DFT results

* MnBa2H7 (Cm, No. 8), at the lattice parameters of Ba2ReH7: r2SCAN computed band gap 1.13 eV
* Sc3Cd3As3SeS2 (Cm, No. 8): r2SCAN+D3(BJ) effective mass of electrons 0.25 m₀
* Cu2SiSe3 (Imm2, No. 44): LDA mean atomic volume 19.9 Å3/atom
* NbTiSi2As2 (P4mm, No. 99): PET-OMat-S (machine-learned potential) lowest Γ-point phonon frequency excluding acoustic modes (imaginary reported as negative) 107.5 cm-1
* In3N2 (R-3m, No. 166): LAK near-Fermi-level density of states (DOS, window half-width ≈ 0.2 eV) 0.111 states/eV per atom
* Zr2AlN (R-3m): PBEsol near-Fermi-level density of states (DOS, window half-width ≈ 0.2 eV) 0.371 states/eV per atom, mean Fermi velocity ⟨v_F⟩ 4.526 10⁵ m/s
* Hf2NbSiC4 (P3m1, No. 156): r2SCAN mean atomic volume 14.1 Å3/atom
* Ba2LaNbO6 (R-3), on the lattice of Ba2LaBiO6: DD-PBE0 computed band gap 5.05 eV